Crystal, Case, Theory, Remark, Harmonic vibrational frequency [cm^-1]
α-cristobalite SiO2(101) with 4.9 single silanols per nm², "gain peak (mostly the twist of CH2 bonded to two C; the lower in wavenumber of 2 such) in the infrared difference spectrum (after less before, reacting groups only, field normal to the surface, 20 cm-1 line width) of the step O-H* + Ir(EtCp)(cod) → O-Ir(cod)* + EtCpH (cod = 1,5-cyclooctadiene), 1.6 nm² cell", r²SCAN+rVV10, such values missed their lab check in r2SCAN+rVV10; the product may have lower forms, 1179